cubic MnRhCoSi (F-43m, no. 216), (110) surface plane, 6.1 Å thick film by hybrid DFT (HSE06) (remark: doubtful) → work function 4.57 eV
tetragonal TaNb2Si2 (P4/mbm, no. 127) by DFT-PBEsol → transverse speed of sound in a polycrystal 3.711 km/s, elastic Debye temperature 492.0 K
Ba4PbAt4 (C2/m), (001) surface, 10.6 Å film by DFT-PBEsol → surface energy 0.10 J/m2
hexagonal ZrMn6GaGe5 (P-6m2, no. 187) by DFT-PBEsol → density of states within about 0.4 eV of the Fermi level 0.627 states/eV per atom, spin polarisation near the Fermi level 25.14 %, largest spin moment on one atom 2.004 μB